Simulation summary

One impact of a neutral 5 eV F atom on Si(100)-(2×1):F with one F per dimer Si atom (θi = 0°, b = 1.31 Å from Si at −2.5 Å and 0.63 Å from Si at −3.9 Å relative to the top, T_slab = 0 K) was studied in r2SCAN molecular dynamics (remark: not checked against measurements; one trajectory, not a mean), where its relaxed depth of the retained F below the topmost host atom (negative if above) equals 3.0 Å, its number of the slab's bonds left broken between the atoms that remain, after relaxing equals 1 and its number of new bonds in the slab between the atoms that remain, after relaxing equals 0.00.